| compound | space group | case | method | remark | result |
|---|---|---|---|---|---|
| ScTaO4 | Pnc2 | interstitial O, in the growth that favours it most | r²SCAN with HSE06 band edges | further charges may be stable | defect formation energy at the valence band maximum (q = +3) 0.69 eV; defect formation energy at the valence band maximum (q = +2) 0.50 eV |
| monoclinic TaSr2N3 | C2/c, no. 15 | point defect W_Ta, at the defect's most favorable μ limit | r²SCAN with HSE06 band edges | - | defect formation energy at the valence band maximum (q = 0) 0.54 eV |
| Ba5SrO6 | C2/m | Ba on Sr's site, in the growth that favours it most | r²SCAN with HSE06 band edges | Its formation energy is below zero at every Fermi level, so either the crystal takes up this defect in bulk, or a competing phase that would limit it isn't listed | defect formation energy at the valence band maximum (q = 0) -0.11 eV |
| tetragonal AlGaSb2 | P-4m2, no. 115 | point defect V_Al, at the defect's most favorable μ limit | r²SCAN+rVV10 with HSE06 band edges | - | defect formation energy at the valence band maximum (q = +3) 2.50 eV; defect formation energy at the valence band maximum (q = +2) 2.59 eV; defect formation energy at the valence band maximum (q = -1) 2.85 eV; defect formation energy at the valence band maximum (q = -2) 3.18 eV; defect formation energy at the valence band maximum (q = -3) 3.82 eV |
| orthorhombic Sn2ZnO5 | Cmcm, no. 63 | point defect Zn_i, at the defect's most favorable μ limit | r²SCAN with HSE06 band edges | further charges may be stable | defect formation energy at the valence band maximum (q = 0) 0.74 eV |
| spurrite (Ca5Si2O11C) | - | point defect Cl_O, 4e site, x = 0.03, y = 0.15, z = 0.62, in the growth limit that most favours the defect | r²SCAN with HSE06 band edges | further charges may be stable | defect formation energy at the valence band maximum (q = +1) -0.80 eV |
| zircon-type VBiO4 | - | point defect Fe_V, at the defect's most favorable μ limit | r²SCAN with HSE06 band edges | further charges may be stable | defect formation energy at the valence band maximum (q = +2) -0.01 eV; defect formation energy at the valence band maximum (q = +1) 0.17 eV |
| tetragonal Sn2O5S | P-421c, no. 114 | point defect Li_Sn, 8e site, x = 0.02, y = 0.29, z = 0.76, in the growth limit that most favours the defect | r²SCAN with HSE06 band edges | - | defect formation energy at the valence band maximum (q = 0) 0.36 eV |